Computed values

Calculations on ThCu2Sb2 [P-3m1] (+0.75% biaxial strain in the (0001) plane) with HSE06 yield a density of states within about 0.2 eV of the Fermi energy of 0.074 states/eV per atom.